HSE06 on r2SCAN geometries predicts that an O atom (bonded to 1 In, 1 Ga and 1 Zn; 3.36 Å from the defect) at an O vacancy (charge +2; the missing O was bonded to 2 Ga and 2 Zn; nearest metals Zn at 1.8 Å, Zn at 2.5 Å, Ga at 2.5 Å, Ga at 2.6 Å and Zn at 3.5 Å) in low-density a-InGaZnO4 model with ρ = 5.24 g·cm⁻³ (remark: such values missed their lab check; a learned potential made the glass; includes a lasting rearrangement of the glass) has a ¹⁷O NMR quadrupolar coupling parameter C_Q of 5.69 MHz.